Simulation summary

[evGW0@r²SCAN] CsK2Au3C6 (space group #12): theoretical Eg^dir = 4.043 eV
[HSE06@PBE] KAg2PS4 (space group #121): theoretical Eg^dir = 2.760 eV